rVV10 predicts that monoclinic Si$_2$SSe$_3$ (space group Cm) has a V/N of 27 Å^3/atom.
DFT-r2SCAN predicts that monoclinic MoRu$_2$ (space group C2/m) (+1% strain applied along the [100] axis) has a V/N of 14 Å^3/atom.